{"compound": "(010)-oriented Ge2STe surface", "space_group": "No. 8", "system": "8.1 Å slab", "method": "PET-OMat-S (machine-learned potential)", "surface energy γ [J m⁻²]": 0.21}
{"compound": "RuRhAl2", "system": "(110)-oriented slab, about 10 Å thick, with germanium in place of the outermost aluminum", "method": "PBEsol", "DOS within ~0.2 eV of E_F [states/eV per atom]": 0.469}
{"compound": "thiospinel CuCr2S4", "method": "PBEsol", "DOS within ~0.4 eV of E_F [states/eV per atom]": 0.403, "spin polarization near E_F [%]": 79.70, "maximum spin magnetic moment on a single atom [μ_B]": 2.627}
{"compound": "In4Se3S", "space_group": "No. 156", "system": "bismuth-for-selenium substitution (BiSe) (site 2 of 3), 8.33% Bi-doped", "method": "PBE+D3(BJ)", "remark": "doubtful: the moment doesn't fit the electron count, so bands are partly filled on this k-mesh", "calculated gap between the highest occupied and lowest unoccupied levels [eV]": 0.000}